Simulation summary

We ran r²SCAN on rhombohedral RuLaSrBaO$_6$ (R3, rhombohedral) (remark: not the ground state) and found that its E$_f$ is -2.63 eV per atom.
We ran GGA-PBEsol on orthorhombic TaLa$_3$O$_7$ (C222$_1$, orthorhombic) and found that its E$_f$ is -3.42 eV per atom.
We ran r²SCAN on tetragonal Al$_3$PdRh$_2$ (P4/mmm, tetragonal) and found that its E$_f$ is -1.06 eV per atom.
We ran LDA on orthorhombic AgYBaTe$_3$ (Cmcm, orthorhombic) and found that its E$_f$ is -1.28 eV per atom.
We ran r²SCAN on MgZnTl2F6 (Fm-3m) and found that its E$_f$ is -2.71 eV per atom.
We ran AM05 on rhombohedral TlLiKSb (R3m, rhombohedral) and found that its E$_f$ is -0.38 eV per atom.
We ran GGA-PBEsol on tetragonal AuBaP (I4$_1$md, tetragonal) and found that its E$_f$ is -0.90 eV per atom.
We ran r²SCAN on rhombohedral Al$_4$In$_3$P$_4$As$_3$ (R3m, rhombohedral) and found that its E$_f$ is -0.52 eV per atom.
We ran PET-OMAD-S (machine-learned potential) on orthorhombic RuV$_5$ (Cmmm, orthorhombic) and found that its E$_f$ is -0.24 eV per atom.
We ran HSE06+D3(BJ) on fluorite CdF2 (Fm-3m) (remark: doubtful: it includes the strain energy of another functional's geometry) and found that its E$_f$ is -2.32 eV per atom. Measurements on it find a formation enthalpy of -700.4 kJ/mol (C1 (fluorite), 298.15 K).
We ran PET-MAD-S 1.6 (machine-learned potential) on MgTiPdIn (F-43m) and found that its E$_f$ is -0.34 eV per atom.
When SrLuZn2Ga2 (P-3m1) is calculated with TM (remark: doubtful: it includes the strain energy of another functional's geometry), the E$_f$ is -0.47 eV per atom.
When cubic ordered Al$_{0.25}$In$_{0.75}$Se (Pm-3m, cubic) is calculated with GGA-PBEsol, the E$_f$ is -0.41 eV per atom.
We ran GGA-PBEsol on orthorhombic Ta$_2$CSi (Pmc2$_1$, orthorhombic) and found that its E$_f$ is -0.21 eV per atom.
When orthorhombic Al$_4$Ga$_2$N$_3$As$_3$ (Pmm2, orthorhombic) is calculated with GGA-PBEsol, the E$_f$ is -0.53 eV per atom.
We ran TM on tetragonal ordered Hf$_{0.5}$Ti$_{0.5}$In$_{0.5}$Al$_{0.5}$ (P4mm, tetragonal) and found that its E$_f$ is -0.33 eV per atom.
We ran r²SCAN on NaMgAs (P-6m2) and found that its E$_f$ is -0.58 eV per atom.
When trigonal KGeP (P3m1, trigonal) is calculated with r²SCAN, the E$_f$ is -0.36 eV per atom.
We ran r²SCAN on orthorhombic GaLa$_3$Mg$_2$ (Cmmm, orthorhombic) and found that its E$_f$ is -0.30 eV per atom.
When trigonal ordered In$_{0.5}$Al$_{0.5}$As$_{0.25}$P$_{0.75}$ (P3m1, trigonal) is calculated with rSCAN (remark: doubtful: it includes the strain energy of another functional's geometry), the E$_f$ is -0.52 eV per atom.
When Sn2S5 (C2/m) is calculated with r²SCAN+SOC (remark: doubtful: it includes the strain energy of another functional's geometry), the E$_f$ is -0.04 eV per atom.
We ran r²SCAN on tetragonal In$_2$ZnLaCd (I-4m2, tetragonal) and found that its E$_f$ is -0.42 eV per atom.
When monoclinic Li$_2$TeSeO$_6$F$_2$ (Cm, monoclinic) is calculated with r²SCAN+D3(BJ), the E$_f$ is -1.41 eV per atom.
When hexagonal AuLaSi (P6$_3$/mmc, hexagonal) is calculated with HSE (remark: doubtful: it includes the strain energy of another functional's geometry), the E$_f$ is -0.92 eV per atom.
We ran r²SCAN on tetragonal GaPd$_5$Zr (P4/mmm, tetragonal) and found that its E$_f$ is -0.76 eV per atom.
We ran GGA-PBEsol on tetragonal Sn$_4$PtIr (P4/mmm, tetragonal) and found that its E$_f$ is -0.42 eV per atom.
When tetragonal ordered Cs$_{0.25}$K$_{0.75}$H (I4/mmm, tetragonal) is calculated with GGA-PBEsol, the E$_f$ is -0.19 eV per atom.
When rhombohedral ordered Sc$_{0.625}$In$_{0.375}$N (R-3m, rhombohedral) is calculated with GGA-PBEsol, the E$_f$ is -1.20 eV per atom.
We ran r²SCAN on orthorhombic AuRb$_2$CsF$_4$ (Imm2, orthorhombic) and found that its E$_f$ is -2.23 eV per atom.
When tetragonal Zn$_2$ScY (P4/mmm, tetragonal) is calculated with PET-MAD-S 1.6 (machine-learned potential), the E$_f$ is -0.42 eV per atom.
When tetragonal PtCuScMg (P4mm, tetragonal) is calculated with RPA@r²SCAN, the E$_f$ is -0.63 eV per atom.
When Cd2SnGeP4 (I-4) is calculated with GGA-PBEsol, the E$_f$ is -0.09 eV per atom.